| Compound | Symmetry | Case | Theory | Remark | Result |
|---|---|---|---|---|---|
| PdNiGe | P4/nmm | +0.5% uniaxial strain along [110] | DFT (r2SCAN) | without LO-TO splitting | ω<sub>max</sub>(Γ) 291 cm^-1 |
| BeCd2O3 | Imm2 | - | PBE0 | - | theoretical energy band gap 2.59 eV |
| LaLuY2O6 | Pm | - | hybrid DFT (HSE06) | doubtful: it includes the strain energy of another functional's geometry | alloy formation enthalpy from the P2/m parent compounds LaYO<sub>3</sub> and LuYO<sub>3</sub> 5.004 meV/atom |
| ordered In<sub>0.75</sub>Ga<sub>0.25</sub>Te<sub>0.5</sub>Se<sub>0.5</sub> | #160 | [1-100], [11-20] shear strain component = +1.5% | r²SCAN+D3(BJ) | without LO-TO splitting | ω<sub>max</sub>(Γ) 244 cm^-1 |
| Ga<sub>3</sub>SrSi | #107 | using the SrAl<sub>3</sub>Si cell parameters | DFT (r2SCAN) | - | intrinsic resistivity at 300 K 22.6 μΩ cm |
| Al<sub>2</sub>RuW | #40 | - | DFT-PBEsol | - | intrinsic resistivity at 300 K 128.3 μΩ cm |
| ZnCaBaCs<sub>2</sub>Se<sub>4</sub> | #8 | +1% biaxial strain parallel to (010) | PET-OMAD-S (machine-learned potential) | - | volume per atom 35.6 Å³ per atom |
| lithium tetraiodoaluminate (LiAlI<sub>4</sub>) | #82 | -1.5% biaxial strain parallel to (100) | TM | doubtful: the cell may not be fully relaxed | theoretical minimum vertical band gap 3.815 eV |
| AgMgCl<sub>3</sub> | #162 | -1.2% biaxial strain parallel to (11-20) | TASK | - | theoretical minimum vertical band gap 4.829 eV |
| wurtzite BeO | P63mc | +3.6% uniaxial strain along [1-100] | SevenNet-0 (machine-learned potential) | - | strain energy per atom 9.384 meV/atom; axial stress under uniaxial loading (tensile positive) 11.85 GPa |
| Ti6CuRu2Zn3 | Cmmm | - | DFT (r2SCAN) | - | theoretical energy band gap 0.00 eV |
| SnZn<sub>2</sub>S<sub>4</sub> | #121 | - | hybrid DFT (HSE06) | - | volumetric mass density 3.897 g/cc; mean NN distance 2.365 Å; cell length a 5.484 Å; lattice parameter c 10.71 Å; average distance from S to its 3 nearest neighbors 2.373 Å |
| strontium pyrotantalate (Sr<sub>2</sub>Ta<sub>2</sub>O<sub>7</sub>) | #63 | [100], [001] shear strain component = +1.12% | DFT-PBEsol | - | strain energy per atom 0.540 meV/atom; shear stress 1.114 GPa |
| chalcopyrite silver aluminum selenide | - | - | hybrid DFT (HSE06) | doubtful: it includes the strain energy of another functional's geometry | heat of formation -0.78 eV atom⁻¹ |
| ordered GaP<sub>0.2</sub>As<sub>0.2</sub>Sb<sub>0.6</sub> | #44 | using the Al<sub>5</sub>PAsSb<sub>3</sub> cell parameters | PBE0 | - | theoretical minimum vertical band gap 1.377 eV |
| CaN<sub>2</sub>Cl<sub>2</sub> | #12 | +2.4% biaxial strain parallel to (001) | MACE-MPA-0+D3(BJ) (machine-learned potential) | - | lowest optical-branch frequency at the BZ center (negative for an imaginary mode) 59.07 cm^-1 |